Crystal	Space group	Case	Theory	Remark	Result
isolated slab with 12 metal-atom layers built from bulk ferroelectric Pca21 Hf0.5Zr0.5O2 in the (011) orientation	-	polar axis along c, alternating Hf and Zr planes, clean surfaces	one-shot HSE06 on r2SCAN+rVV10 orbitals and geometries	not checked against measurements; it may have no barrier to the lower form; only metastable; the k-mesh can miss a band edge	ionization energy at the positive polar face 4.14 eV; E_vac − E_VBM at the negative polar surface 7.14 eV; Eea (positively polarised face) 1.37 eV; E_vac − E_CBM at the negative polar face 4.36 eV; computed energy gap (counting any surface states) 2.77 eV
low-cristobalite SiO2(101) with 4.9 single silanol groups per square nanometre	-	reaction O-Mn(iPr-amd)* + H2S → O-Mn(SH)* + HiPr-amd (co-reactant's ligand exchange; following O-H* + Mn(iPr-amd)2 → O-Mn(iPr-amd)* + HiPr-amd; the grafted Mn is bonded to one O and one OH of the surface; iPr-amd = N,N'-diisopropylacetamidinato), slab model with a 1.63 nm² lateral cell	ωB97M-V//r2SCAN+rVV10	not checked against measurements	E_ads before reaction (negative = bound) -0.42 eV; reaction energy after desorption of the gaseous product, relative to the separated reactants 0.41 eV; energy of the separated products relative to the separated reactants, at the best site found 0.22 eV; energy change from separated reactants to products still adsorbed on the surface -1.47 eV; E_des of the gaseous product 1.88 eV
ferroelectric o-phase (Pca21) Hf0.5Zr0.5O2 (001) layer between two grounded Zr-terminated ZrB2 (0001) contacts	-	8 cation planes thick, ordered alloy, AlB2-type ZrB2 strained to fit the film, abrupt single-domain model, polarization counted from cubic fluorite, polarized from bottom to top, with one O moved from the film's outermost layer into the electrode at the bottom interface, one per 79 Å², neutral cell	r2SCAN+rVV10	not checked against measurements; the film became distorted at an interface	excess Bader electron count due to the defect, summed over the bottom electrode's own atoms -0.72; excess Bader electron count due to the defect, summed over the top electrode's own atoms -0.01; Bader charge of the displaced O -1.50 e; z-depth of the moved O relative to the electrode's first metal plane (positive into the electrode) 2.96 angstrom
4H-silicon carbide	-	defect pair of antisite silicon on the carbon sublattice and a substitutional vanadium impurity at the silicon site, 4H polytype, charge 0, spin 1/2, on the quasi-cubic site of C and the quasi-cubic site of Si, about C1 symmetry, nucleus: Si with 4 C at 1.86 to 1.94 Å, 2.67 Å from the atom with the most spin	hybrid DFT (HSE06)	the isotropic part lacks core polarization	²⁹Si HFC Axx (principal value of smallest magnitude) -19.5 MHz; intermediate-magnitude principal value of the ²⁹Si hyperfine tensor -20.5 MHz; largest-magnitude principal value of the ²⁹Si hyperfine tensor -22.7 MHz
reaction Ni(Me-amd)2* → Ni(CH3NC(CH3)NCH2)(Me-amd)* + H* on Al/Ni-terminated NiAl(110) precovered with 2.4 Me-amd per nm²	-	1.64 nm² cell, Me-amd: N,N'-dimethylacetamidinate	r2SCAN+rVV10//rev-vdW-DF2	the same calculation in rev-vdW-DF2 missed its lab check on clean surfaces' barriers; any barrier to entering the layer is left out	ETS relative to the gas-phase reactant -0.89 eV
Al7BN8	Cm	interstitial W, an ordered alloy	DFT (r2SCAN)	the spin is unsure; a lower state may be missing	number of singly occupied orbitals in the -1 charge state 1; number of singly occupied orbitals in the -2 charge state 2
hydroxylated hexagonal La2O3(0001), with 10.0 OH per nm²	-	C atom (bonded to O and 2 C, and to O of the surface) of intact adsorbed acetylacetone (enol), coverage 0.83 per nm²	r2SCAN on r2SCAN+rVV10 geometries	one of several forms of this termination; the surface is metastable, as it has a lower form; at best metastable, as a reacted form is lower; a bond of the surface opens; a little less sure, as it converged slowly	Bader charge of C with the core hole (hole charge included) -0.06 e; adsorbate Bader electron gain in the core-hole state (overstates charge transfer) 0.66
amorphous indium-zinc oxide (2:1 In:Zn)	-	O atom (neighbours In at 2.10 Å (which has 5 O), In at 2.11 Å (3 O), In at 2.29 Å (6 O); 2.41 Å from the defect) at an O vacancy (charge 0; the missing O was bonded to 4 In; nearest metals In at 1.7 Å, In at 2.4 Å, In at 2.5 Å, In at 2.8 Å and Zn at 3.7 Å)	LAK with a full core hole on r2SCAN geometries	such values missed their lab check; a learned potential made the glass; includes a lasting rearrangement of the glass	change in oxygen K-edge X-ray absorption onset energy from that of the same atom without the defect -1.22 eV; shift in the center of gravity of the O K-edge absorption relative to the same atom without the defect -0.06 eV
an extra Ir atom in amorphous La2Hf2O7	-	charge 0, mean over cells' lowest sites	DFT (r2SCAN)	a learned potential made the glass	Bader charge on the Ir atom -0.08 e; N↑ − N↓ 1 Bohr magnetons
clean β-Si3N4(0001) slab	-	band of the antisymmetric deformation of CH3 bonded to Si (mixed with the umbrella of CH3 bonded to N; 5 modes per cell) at the reacting site after the step SiMe3(NMe2) → SiMe3* + NMe2*, computational cell 1.5 nm² in area	r2SCAN+rVV10	not checked against measurements; the product may have lower forms	per-cell infrared absorption intensity for light polarized normal to the surface 6.5 km/mol
orthorhombic ordered Mg0.5Zn0.5O	Pmc21, No. 26	interstitial nitrogen atom (N_i), ordered alloy, at the chemical-potential limit that minimizes the defect formation energy, μ_N = -1.03 eV referenced to the element	r2SCAN with HSE06 band edges	a lower state may be missing; not checked against measurements	formation energy E_f of the defect with charge +1 for a Fermi level at the top of the valence band 2.85 eV; formation energy E_f of the defect with charge 0 for a Fermi level at the top of the valence band 5.21 eV; formation energy E_f of the defect with charge -1 for a Fermi level at the top of the valence band 8.70 eV; formation energy (EF = Eg/2) 4.78 eV
single Cl-for-O substitution in a low-density model of amorphous InGaZnO4 at 5.53 g/cm³	-	on the site of the oxygen atom that had bonds of 1.85, 1.93 and 2.14 Å to Ga, Zn and In, EF at the bottom of the conduction band, with respect to ½Cl2 and ½O2	HSE06 (relaxed in HSE06)	a learned potential made the glass; not checked against measurements; one site in one model; includes a lasting rearrangement of the glass	defect formation energy, q = +1 0.89 eV